{"compound": "AsBaHMg", "space_group": "P3m1, trigonal", "system": "Se_As, 1/9 substitution", "method": "HSE", "remark": "doubtful: it includes the strain energy of another functional's geometry", "substitution energy [eV]": 0.2}
{"compound": "AuCu", "space_group": "Pmma", "system": "Ga substituting for Au, 1 in 16", "method": "HSE", "substitution energy [eV]": -0.3}
{"compound": "Ti5Pt3", "space_group": "P-4m2", "system": "Au substituting for Pt (12-fold site), 1 in 12", "method": "MACE-MPA-0 (machine-learned potential)", "substitution energy [eV]": 1.2}
{"compound": "Cu₂SiTe₄", "space_group": "P4̄2m, tetragonal", "system": "Al_Cu, 1/8 substitution", "method": "GGA-PBEsol", "substitution energy [eV]": -1.0}